We ran r2SCAN with a full core hole on an O atom (neighbours Ga at 1.86 Å (which has 4 O), Ga at 1.87 Å (4 O), Zn at 1.89 Å (4 O)) in amorphous In-Ga-Zn oxide (In:Ga:Zn = 1:1:4) (defect-free, quenched sample 3, 1 eV broadening, energy scale calibrated to ZnO's measured peak) (remark: such values missed their lab check; a learned potential made the glass) and found that its E_onset (O K-edge, σ = 0.25 Mb) is 532.92 eV, its normalized first moment of the O K-edge XAS spectrum over 528–548 eV is 538.76 eV, its O K-edge XAS peak position (1st of 2 peaks) is 535.5 eV and its energy position of oxygen K-edge XANES peak 2 of 2 is 546.1 eV. When gaseous Sr(O2CH)2 (name: bis(formato)strontium) is calculated with ωB97X-D3(BJ), the Sr–O distance (center to ligand) is 2.453 Å, the smallest ∠(O–Sr–O) is 54 ° and the widest O–Sr–O angle is 143 °. We ran ωB97M-V/C-PCM//B3LYP-D4 on aqueous Mo-O scission with HF2⁻ as the etching species (MoO2(OH)-OMoO2OH cluster for MoO3) (3 further explicit waters, etchant at 1 mol/L, a path on which the metal first binds the new group) (remark: this method missed its lab check; rough, as its top isn't a saddle; the metal has fewer neighbors than in many solids, so may react far more easily than its film; the metal may hold too few waters; ωB97M-V's barriers on metals are below measured ones; forms with a further bridge, which can be much lower, were left out) and found that its Gibbs energy of activation at 25 °C taken as the largest increase from the reactants or any preceding minimum is 57.3 kJ mol⁻¹ and its log₁₀(k_TST/s⁻¹) per bond (25 °C, [etchant] = 1 M) is 2.8. We ran DFT-r2SCAN on interstitial O in alpha-Al2O3 (R-3c) (charge -2) and found that its 2-atom average of the O net atomic charge (Bader) at 1.1 Å from the defect center is -1.66 e, its 2-atom average of the Al net atomic charge (Bader) at 1.6 Å from the defect center is 2.51 e, its 2-atom average of the Al net atomic charge (Bader) at 2.2 Å from the defect center is 2.50 e, its 2-atom average of the O net atomic charge (Bader) at 2.6 Å from the defect center is -1.68 e, its 2-atom average of the O net atomic charge (Bader) at 2.7 Å from the defect center is -1.67 e and its 2-atom average of the O net atomic charge (Bader) at 2.9 Å from the defect center is -1.66 e. When a gadolinium dopant on a hafnium site (GdHf) in monoclinic HfO2 (in the growth that favours it most, with chemical potentials relative to the elements of -7.92 eV for Gd and -9.21 eV for Hf) is calculated with r2SCAN with HSE06 band edges + a polaron self-interaction correction (remark: the guest's 4f shell is frozen; not checked against measurements), the E_f(q = 0, E_F = E_VBM) is 2.14 eV. When an isolated neutral Na–Rb atom pair (lowest electronic state found, the interaction energy over the bare nuclei's repulsion) is calculated with scalar-relativistic r2SCAN (remark: not checked against measurements), the screening function of the repulsive pair potential at 0.2 Å is 0.267, the screening function of the repulsive pair potential at 0.25 Å is 0.209, the screening function of the repulsive pair potential at 0.3 Å is 0.165, the screening function of the repulsive pair potential at 0.35 Å is 0.131, the screening function of the repulsive pair potential at 0.4 Å is 0.106 and the screening function of the repulsive pair potential at 0.45 Å is 0.0874. We ran DFT-PBEsol on Si-segregated Cu(111)/Ru(0001) coincidence interface (one solute atom per 0.72 nm², matched at 13:12 surface cells, rotated by 16.1°, Ru strained by -2.7% and -2.7%) (remark: not checked against measurements; an idealized interface, with no sites tried inside the Ru) and found that its segregation energy at the most stable site, relative to a substitutional site in bulk Cu (negative = favorable segregation) is -0.50 eV. We ran DFT-PBEsol on randomly distributed Mo_Hf substitutional defects in cubic HfN (Fm-3m) (2.9 per 100 lattice sites, or 6% of the Hf sites) and found that its minimum interatomic distance r_min for Mo-Mo pairs is 3.26 Å, its smallest separation between any molybdenum atom and its nearest hafnium neighbour is 2.97 Å, its smallest separation between any molybdenum atom and its nearest nitrogen neighbour is 2.23 Å, its minimum interatomic distance r_min for Hf-Hf pairs is 3.06 Å, its smallest separation between any hafnium atom and its nearest nitrogen neighbour is 2.16 Å and its minimum interatomic distance r_min for N-N pairs is 3.05 Å. We ran r2SCAN+rVV10 on the reaction 2 P (top layer) → P2(g) + a dimer vacancy (desorption of a group V dimer) at the two atoms of one dimer (bare P and bare P) on clean Si(001)-2×1, strained by −3.0% in its plane (2.22 nm² cell) and found that its zero-point energy correction to the reaction energy to the separated products is -0.11 eV. When the (116)[1-10] symmetric tilt boundary (Σ19) in a bcc iron bicrystal is calculated with DFT-r2SCAN (remark: not checked against measurements), the perfect-crystal cleavage energy for the planes of the boundary is 5.03 J/m². We ran ωB97M-V/SMD//B3LYP-D4 on H3PO4-induced splitting of Si(OH)2F-OSi(OH)3 (SiO2 model cluster) at its Si–O bond under aqueous conditions (3 further explicit waters, etchant at 1 mol/L, associative path) (remark: this method missed its lab check) and found that its gas-phase electronic contribution to ΔG‡ at 25 °C is -104.3 kJ mol⁻¹, its continuum solvation component of the Gibbs free energy barrier at 25 °C is 72.8 kJ mol⁻¹, its ΔZPE term of the free-energy barrier ΔG‡ at 25 °C is 12.5 kJ mol⁻¹, its thermal enthalpy part of the Gibbs energy barrier at 25 °C is -9.9 kJ mol⁻¹ and its entropic component of the activation free energy (−TΔS, 25 °C) is 80.3 kJ mol⁻¹. When a copper dopant on a titanium site (CuTi) in rhombohedral BaTiO3 is calculated with DFT-HSE06 (remark: this method missed its lab check on levels), the PL band width W(300 K) for hole capture by the -3 state is 0.67 eV.